Computed values

MnFe (P4/mmm) | r2SCAN (remark: doubtful) | enthalpy of mixing ΔH_mix with respect to pure Fm3̄m iron and Fm3̄m manganese -35.82 meV atom⁻¹